Calculated properties

Within SevenNet-0 (machine-learned potential), monoclinic MgZn₄CdO₆ in Cm, No. 8 is found to have a shear modulus (VRH average) of 36.27 GPa, a Young's modulus (Voigt–Reuss–Hill average) of 99.03 GPa, a largest normal-mode wavenumber at the simulation cell's Brillouin-zone center of 527.0 cm⁻¹ and a ΔE_mix vs. P31m MgZn₅O₆ and P31m MgCd₅O₆ of 5.385 meV atom⁻¹.
Neutral W_Mo in tetragonal W₇Mo in P-4m2, No. 115 (32-atom supercell, Mo-rich conditions) was studied in DFT-PBEsol, where its ΔEf equals -0.1 eV.
monoclinic WTaS₃Se in Pm, No. 6 was studied in PBE+D3(BJ), where its enthalpy of formation equals -1.0 eV/atom.
C substituting for N (next to 1 Hf, 3 Ti and 2 Zr) in HfZrTi4N6 in C2/m (8.33% C) was studied in DFT-r2SCAN, where its DOS near EF (about ±0.4 eV) equals 0.366 states/eV per atom.
D0a TaNi₃ (001) (t_film = 13.5 Å) was studied in EAM (force field), where its surface energy equals 2.7 J/m^2.
Sb_Sn (site 1 of 2) in orthorhombic AuSn₂ in Pbca, No. 61 (site fraction 1/16) was studied in DFT-PBE (remark: doubtful: it includes the strain energy of another functional's geometry), where its substitution energy E_sub equals 0.1 eV.
Within DFT-PBE, cubic Fe₂GaO₄ in Fd-3m, No. 227 is found to have a magnetic moment of 1.3 μ_B/atom. In the lab, it shows a saturation moment per atom of 0.667 μB (spinel, slowly cooled).
rhombohedral LuAP (LuAlO₃) in R32, No. 155 was studied in HSE06@PBE, where its calculated largest spacing between adjacent energy levels near the Fermi level equals 6.370 eV and its calculated gap between the highest occupied and lowest unoccupied levels equals 6.370 eV.